Computed values

r2SCAN ΔSCF gives the O atom (of those within 4 Å) whose 1s level changes most at an O vacancy (charge +2) in amorphous 5:1:6 indium-gallium-zinc oxide (remark: not checked against measurements; a learned potential made the glass; without the cell's charged background, about 0.2 eV higher per unit of positive charge; some sites aren't minima in HSE06; some sites include a lasting rearrangement of the glass) a ΔE_B(O 1s) averaged over the 5 sites with a first coordination shell of 1 In and 3 Zn, measured from the mean O value in the film without defects of 0.62 eV. HISS gives the H interstitial near the amorphous Al2O3/monolayer MoS2 interface (0.4 Å into the monolayer MoS2 from interface 1, bonded to 1 O at charge +1, bonded to 1 S at charge -1, Fermi level at the VBM of monolayer MoS2, against H2 molecules) (remark: one site in one model; its depth differs with its charge; not checked against measurements) an E_form(q = +1) of -2.65 eV. LAK on r2SCAN geometries gives an O atom (bonded to 3 In and 1 Zn; 3.00 Å from the defect) at interstitial H (charge -1; as H on metal; nearest metals In at 1.8 Å, In at 1.8 Å, In at 3.2 Å, In at 3.5 Å and In at 3.6 Å) in a-In-Zn-O (cation ratio In:Zn = 2:1) (remark: such values missed their lab check; a learned potential made the glass; usually not the lowest form at this charge; includes a lasting rearrangement of the glass) a ¹⁷O C_Q of 3.31 MHz. DD-PBE0 on HSE06 geometries predicts that Ga on Ge's site next to a vacancy of Ge in diamond-cubic Ge (Fd-3m) (at the measured lattice, charge 0, spin 1/2, about Cs symmetry, nucleus: Ge with 3 Ge at 2.47 to 2.48 Å, with the most spin) (remark: sensitive to the k-mesh; rough, as it's sensitive to the k-mesh; the isotropic part lacks core polarization) has a ⁷³Ge isotropic HF parameter a of -162 MHz and a b(⁷³Ge) (hyperfine tensor with A∥ = a + 2b) of -13.2 MHz. r2SCAN gives a Ga atom (bonded to 4 O; 2.72 Å from the defect) at an O vacancy holding two H (charge +2; as one H on metal and a hydroxyl; the missing O was bonded to 3 Ga; nearest metals Ga at 1.9 Å, Ga at 2.3 Å, Ga at 2.5 Å, Ga at 2.7 Å and Ga at 2.9 Å) in amorphous Ga2O3 (remark: such values missed their lab check; a learned potential made the glass) a ⁷¹Ga QCC (C_Q) of 8.9 MHz and an electric-field-gradient (EFG) asymmetry η of 0.79. HSE06 gives a regular bond between Si and O near the interface of HfO2/SiO2 on Si0.75Ge0.25(001) under strain to Si (1.7 Å into the amorphous SiO2 from interface 1, the upper (001) face of Si0.75Ge0.25 against SiO2, total charge 0, reaction: among the atoms of Si-O + H2, a step that breaks Hf-H and H-H and forms O-H and Si-H) (remark: one path at one site in one model; a more direct path may be much lower; not checked against measurements) a transition-state energy relative to the isolated neutral site and gas-phase H2 of 2.71 eV. PBEsol on HSE06 geometries predicts that a defect pair of Ca substituting for Al and Zr substituting for Al in alpha-Al2O3 (charge +2, spin 1, about C1 symmetry, nucleus: O with 3 Al at 1.87 to 1.94 Å, 1 O at 2.13 Å and 1 Ca at 2.14 Å, 2.13 Å from the atom with the most spin) has a ¹⁷O isotropic hyperfine coupling constant of -22.3 MHz, an anisotropic ¹⁷O hyperfine coupling constant b (A∥ = a + 2b) of -29.9 MHz, a ¹⁷O quadrupolar coupling constant C_Q of -5.06 MHz and a site spin magnetisation (Voronoi-cell integration) of 0.371 electrons. r2SCAN predicts that P on the Si site at the Si-terminated CoSi2(111)/Si-terminated 3C-SiC(111) coincidence interface (1 solute per 1.10 nm², 9:13 surface unit cell match, twist angle 13.9°, SiC strain 1.5% and 1.5%) (remark: not checked against measurements; an idealized interface, with no sites tried inside the SiC; includes a transfer of charge that parted faces wouldn't have) has a bulk-to-surface segregation energy (substitutional in CoSi2 to the SiC fracture face, negative when the surface is preferred) of -0.45 eV.